| Crystal | System | Theory | Mean Born charge of yttrium [e] | Mean Born charge of hafnium [e] | Mean Born charge of phosphorus [e] | Mean Born charge of oxygen [e] |
|---|---|---|---|---|---|---|
| HfO<sub>2</sub> with the monoclinic P21/c structure and dual cation substitution by Y (3.12%) and P (3.12%) | stress-free, one quasi-random Hf30YPO64 cell | r2SCAN+rVV10 | 3.91 | 5.10 | 3.90 | -2.51 |